Computed values

compound  symmetry  system  functional  remark  result
bare Ir(111)  -  reacted Mo(CO)6 (split into C4MoO4 (on Ir) and 2 × CO (on Ir)), coverage 0.98 per nm²  r²SCAN on r²SCAN+rVV10 geometries  other products may be lower  work function with the adsorbate 5.85 eV
reaction BH₃* + F* → BH₂* + HF* on the W(110) surface  -  -  harmonic transition-state theory on RPBE//rev-vdW-DF2  -  log10 of the forward rate constant in s⁻¹ (200 °C, per site at unit coverages) -3.7; log10 of the forward rate constant in s⁻¹ (300 °C, per site at unit coverages) -0.8; log10 of the forward rate constant in s⁻¹ (400 °C, per site at unit coverages) 1.3; log10 of the backward rate constant in s⁻¹ (300 °C, per site at unit coverages) 7.6
Cu_Al defect 2.1 Å beneath the Al/Ni-terminated (110) surface of NiAl  -  -  r²SCAN+rVV10 on rescaled rev-vdW-DF2 geometries  the same calculation in rev-vdW-DF2 missed its lab check on pure metals  substitution energy (Cu taken from solid Cu, Al returned to solid Al) 1.37 eV; segregation energy (from the like site 4.2 Å deep, negative if this site is favored) 0.17 eV
SiMe3(NMe2) adsorbed on amorphous HfO2 with 6.7 F per nm²  -  molecular adsorption, coverage 0.84 nm⁻²  r²SCAN+rVV10  one small patch, and a learned potential made the glass; the surface is metastable, as it has a lower form  shortest bond from adsorbate N to surface Hf 2.53 Å; largest change in Si-N bond length on adsorption 0.090 Å; largest change in C-N bond length on adsorption 0.037 Å; largest change in Si-C bond length on adsorption -0.021 Å
a-InGaZnO₄ cooled at a rate of 270 × 10¹² K/s  -  O atom (bonded to 1 In, 1 Ga and 1 Zn; 3.52 Å from the defect) at an O vacancy holding one H (charge +1; as H on metal; the missing O was bonded to 1 In, 1 Ga and 2 Zn; nearest metals Ga at 1.9 Å, Zn at 2.4 Å, Zn at 2.5 Å, In at 2.8 Å and Ga at 3.3 Å)  r²SCAN  such values missed their lab check; a learned potential made the glass  quadrupole coupling C_Q of ¹⁷O -4.77 MHz; field-gradient asymmetry η 0.86
gaseous Rh(MeCp)(CO)2  -  name: dicarbonyl(methylcyclopentadienyl)rhodium  B2GP-PLYP-D3(BJ)//ωB97X-D3(BJ)  not checked against measurements  vertical ionization energy 7.54 eV; adiabatic ionization energy 7.34 eV; adiabatic electron affinity 0.61 eV; anion vertical detachment energy 1.40 eV
clean Si(111)-2×2 with adatoms  -  reaction SiH3Cl(g) → SiH3* + Cl* (dissociative adsorption; SiH3 goes to the Si rest atom and Cl to the Si adatom) at an adatom and the nearest rest atom (bare Si and bare Si), 1.54 nm² cell  HSE06-D3(BJ)//r²SCAN+rVV10  not checked against measurements  adsorption energy before reaction (negative if bound) -0.48 eV; reaction energy (from the separated reactants to the product) -2.35 eV
CH₂CHCH₂O(ads) → CH₂CHCHO(ads) + H(ads) on the Rh(111) surface  -  -  rev-vdW-DF2  not checked against measurements  reaction energy (each species adsorbed separately) -0.68 eV
CHC* dissociation to C2* + H* on N/Ru(0001) with 5.9 N atoms/nm²  -  simulation cell of 1.02 nm² in the surface plane  r²SCAN+rVV10//rev-vdW-DF2  not checked against measurements; the layer rearranges into a higher form than its reference, and a lower one may exist  reaction energy (each species adsorbed separately) 0.65 eV
pristine RuAl(110)  -  F atom (bonded to W, and to Al of the surface; F-W 2.05 Å, F-surface Al 1.89 Å; one of 2 alike) of intact adsorbed WF6, θ = 1.00 nm⁻²  r²SCAN on r²SCAN+rVV10 geometries  partly dissociated, with a bond stretched by over 18%; at best metastable, as a reacted form is lower  Bader charge of F (ground state) -0.79 e; Bader charge of F (with the core hole, counting its charge) -0.08 e; adsorbate's gain of Bader electrons with the core hole (which overstates the charge transfer) 0.56
3C-SiC  #216  Ca_Si  r²SCAN with HSE06 band edges  such peaks were too low in GaN  emission peak if radiative (electron capture at charge +1) 0.86 eV
3C-SiC crystal (F-43m) with 1.8×10²¹ gallium atoms per cubic centimeter incorporated on 3.7% of its silicon sites  -  periodic neutral impurities, r2SCAN lattice of the undoped host, spin-orbit coupling neglected  LAK on r²SCAN geometries  not checked against measurements  number of free holes per dopant 1
bare W(110) vs. amorphous Si₃N₄ (4.3 nm⁻² NH₂, 4.3 nm⁻² NH)  -  initial uptake of HfCl4 after the inhibitor hexafluoroacetylacetone (enol) (100 Pa; a full layer wherever it stays), p_precursor = 10 Pa  transition-state theory on rev-vdW-DF2//r²SCAN+rVV10 (no better than guessing on published processes)  this method missed its lab check on sticking probabilities; first steps on ideal surfaces, not a film's selectivity; one patch of a glass that a learned potential made; the limits are for a further step that takes 1 s or no time; the slab has a lower form; this approach missed its lab check on selectivity; uptake on W(110) is rough  lower limit of log10 of the uptake rate on W(110) over that on Si3N4 (150 °C) 14.4; lower limit of log10 of the uptake rate on W(110) over that on Si3N4 (250 °C) 9.3; lower limit of log10 of the uptake rate on W(110) over that on Si3N4 (350 °C) 5.9; upper limit of log10 of the uptake rate on W(110) over that on Si3N4 (150 °C) 18.2; upper limit of log10 of the uptake rate on W(110) over that on Si3N4 (250 °C) 15.8; upper limit of log10 of the uptake rate on W(110) over that on Si3N4 (350 °C) 14.2
pristine TiN(100)  -  C atom (bonded to 3 H and Si; one of 3 alike) of intact adsorbed SiHMe3, θ = 0.86 nm⁻²  RPBE ΔSCF on r²SCAN+rVV10 geometries  not checked against measurements; the hole is probably overscreened in this small cell  core-level C 1s binding-energy shift (relative to C bonded to 3 H and Si in gaseous SiHMe3, after adding the adsorbate-free surface's work function) -1.67 eV
the first intermediate in the aqueous cleavage of the Si-N bond of Si(NH2)3-NHSiH3 (a cluster model of silicon nitride) by water (helped by H2SO4)  -  3 further explicit waters, etchant at 1 mol/L, its parts already together, associative path; at this point: adduct  ωB97M-V/SMD//B3LYP-D4  -  Si-N Wiberg bond order (bond to the leaving group) 0.80; intrinsic atomic orbital charge on the central Si 1.73 e; intrinsic atomic orbital charge on the leaving N -1.18 e; Si-O Wiberg bond order (new bond) 0.45
amorphous oxide with a metal composition of In:Ga:Zn = 1:1:4  -  In atom (bonded to 5 O; 3.80 Å from the defect) at an O vacancy holding one H (charge -1; as H on metal; the missing O was bonded to 1 In and 3 Zn; nearest metals Ga at 1.5 Å, In at 1.8 Å, Zn at 2.5 Å, Zn at 2.6 Å and Zn at 3.3 Å)  LAK on r²SCAN geometries  such values missed their lab check, which had only other elements; a learned potential made the glass; metals trap two of the electrons, and in HSE06 such forms are almost never as stable as charge +1  quadrupole coupling C_Q of ¹¹⁵In -50 MHz
amorphous Al2O3 with 7.2 OH per nm²  -  MoO2Cl2 adsorbed on a full inhibitor layer of phenol (bound by phenol + OH* → C6H5O* + H2O; 3.6 per nm²), 1.11 nm² cell, gas at 10 Pa  transition-state theory on optB88-vdW//r²SCAN+rVV10  not checked against measurements; one patch of a glass that a learned potential made; the slab has a lower form; with estimated vibrations  log10 of the equilibrium fractional coverage by the intact molecule, ignoring reactions (400 °C) -8.2
gas-phase reaction VMe4 → VMe3 + Me  -  -  ωB97M-V//PBE0-D3(BJ)  -  bond dissociation enthalpy at 298 K 211.1 kJ/mol; Gibbs energy of reaction at 298 K and 1 bar 163 kJ/mol; Gibbs energy of reaction at 500 K and 1 bar 131 kJ/mol; Gibbs energy of reaction at 700 K and 1 bar 100 kJ/mol
an isolated pair of neutral Na and Sc atoms  -  lowest electronic state found, positive if the Sc end is positive  scalar-relativistic r²SCAN  -  dipole moment (1.5 Å apart) -0.08 D; dipole moment (1.6 Å apart) -0.32 D; dipole moment (1.8 Å apart) -0.86 D; dipole moment (2 Å apart) -1.34 D; dipole moment (2.2 Å apart) -1.72 D; dipole moment (2.4 Å apart) -2.03 D
PF₃ on Co/Si-terminated CoSi₂(110)  -  -  rev-vdW-DF2  this method missed its lab check on binding energies  harmonic free energy of adsorption at 10 Pa (200 °C) -0.18 eV; harmonic free energy of adsorption at 10 Pa (300 °C) 0.07 eV; harmonic free energy of adsorption at 10 Pa (400 °C) 0.32 eV
CpH adsorbed on Si-terminated tetragonal MoSi2(112)  -  -  RPBE//rev-vdW-DF2  the same calculation in rev-vdW-DF2 missed its lab check on binding energies  harmonic free energy of adsorption at 10 Pa (200 °C) 0.58 eV; harmonic free energy of adsorption at 10 Pa (300 °C) 0.87 eV; harmonic free energy of adsorption at 10 Pa (400 °C) 1.15 eV
SiFI₃(ads) → SiI₃(ads) + F(ads) on Si-terminated NiSi₂(111)  -  -  RPBE//rev-vdW-DF2  the path may rise further; only an estimate, as no saddle converged  energy of the transition state relative to the gas-phase reactant 0.79 eV
tausonite (SrTiO₃)  -  Fe_Ti  HSE  a further charge may be stable; this method missed its lab check  lowest stable charge -2 e
substitutional Cl on the O site in amorphous In-Ga-O (In:Ga = 1:1)  -  oxygen position formerly bound to one gallium (1.83 Å) and two indium atoms (2.11, 2.16 Å)  r²SCAN  a learned potential made the glass; not checked against measurements; one site in one model; in a larger cell the conduction band may take its electrons  transition level below conduction band (+1/-1) -1.07 eV
amorphous oxide with a metal composition of In:Ga:Zn = 1:2:1  -  In atom (bonded to 5 O; 3.58 Å from the defect) at an O vacancy holding one H (charge -1; as H on metal; the missing O was bonded to 1 In and 2 Ga; nearest metals Ga at 1.9 Å, In at 2.5 Å, Ga at 2.7 Å, In at 3.0 Å and In at 3.6 Å)  r²SCAN  such values missed their lab check, which had only other elements; a learned potential made the glass; metals trap two of the electrons, and in HSE06 such forms are almost never as stable as charge +1; includes a lasting rearrangement of the glass  quadrupole coupling C_Q of ¹¹⁵In -271 MHz; field-gradient asymmetry η 0.59
the reaction Mo((CH3)3CN)2(N(CH3)2)2(g) → Mo(s) + 2 CH3C(CH2)CH3(g) + 2 CH3NCH2(g) + 2 H2(g) + N2(g)  -  -  ωB97M(2) with measured sublimation enthalpies  the same calculation in ωB97M-V missed its lab check  reaction enthalpy at 298 K 2.60 eV
α-cristobalite SiO2(101) with 2.4 OSiMe3 and 2.4 OH per nm²  -  surface C atom (bonded to 3 H, and to C of the adsorbate; 1.1 Å below the adsorbate-free surface's top heavy atom) beside reacted EtCOOH (turned into C4H9O2 (with CH3 from the slab, on Si)), coverage 0.61 per nm²  r²SCAN+rVV10  one of several forms of this termination; other products may be lower  bond length C-H 1.09 Å; bond length C-C (to the adsorbate) 1.52 Å
perovskite-type SrTiO₃ in which hafnium replaces 1 of the titanium atoms in 4 formula units  -  film orientation: (001), biaxial strain: +1%, SG: P1, axes: pseudocubic, a ≤ b  GGA-PBEsol  not checked against measurements; for one orientation of the dopants; the cell is polar, so this may be a frozen ferroelectric's response; omits the quantum motion that keeps real SrTiO3 non-polar; includes local shifts around the defects  ionic polarization from formal charges 18.8 μC/cm²
an N vacancy near the interface of Al2O3 on GaN(0001)  -  3.5 Å into the GaN from interface 2, the N face, (000-1), of GaN against Al2O3, at a site bonded to 4 Ga  HSE  one site in one model; this method missed its lab check  isotropic Ga-69 hyperfine coupling of the atom with the most spin (charge state +2) 129.9 MHz
amorphous Si3N4 with 4.3 NH2 and 4.3 NH per nm²  -  Zr atom (bonded to 4 Cl, and to 2 N of the surface) of intact adsorbed ZrCl4, coverage 0.86 per nm²  r²SCAN+rVV10  one small patch, and a learned potential made the glass; the surface is metastable, as it has a lower form  shortest bond length Zr-Cl 2.36 Å; longest bond length Zr-Cl 2.47 Å; shortest bond length Zr-N (to the surface) 2.34 Å; longest bond length Zr-N (to the surface) 2.39 Å; height above the adsorbate-free surface's top heavy atom 0.8 Å
surface reaction SiHOC(CH₃)(CHC(CH₃)(O))_ads → acac_ads + SiH_ads on Cu(111)  -  acac: acetylacetonate  harmonic transition-state theory on optB88-vdW//rev-vdW-DF2  the same calculation in rev-vdW-DF2 missed its lab check on barriers  log10 of the forward rate constant in s⁻¹ (200 °C) 4.5; log10 of the forward rate constant in s⁻¹ (300 °C) 5.9; log10 of the forward rate constant in s⁻¹ (400 °C) 6.9; log10 of the backward rate constant in s⁻¹ (300 °C, per site at unit coverages) 10.4
freestanding (101)-oriented monoclinic Hf₀.₅Zr₀.₅O₂ (P21/c) thin film with a thickness of 3 cation layers  -  Hf planes alternating with Zr planes, no capping or adsorbates  r²SCAN+rVV10  not checked against measurements; the film left that phase as it relaxed, and what it became depends on the search  mean bond length of O bound to 2 cations (at the face with the lower vacuum level) 1.96 Å; mean Bader charge of O bound to 2 cations (at the face with the lower vacuum level) -1.21 e; mean bond length of O bound to 3 cations (at the face with the lower vacuum level) 2.14 Å; mean Bader charge of O bound to 3 cations (at the face with the lower vacuum level) -1.33 e; mean bond length of O bound to 4 cations (at the face with the lower vacuum level) 2.22 Å; mean Bader charge of O bound to 4 cations (at the face with the lower vacuum level) -1.38 e